According to SevenNet-0 (machine-learned potential), BaAu3Si (space group P4/nmm) has a formation energy of -0.61 eV per atom.